PET-OMAD-S+D3(BJ) (machine-learned potential) run on triclinic Bi2I5Br [P1] finished: bulk modulus B_0 = 16 GPa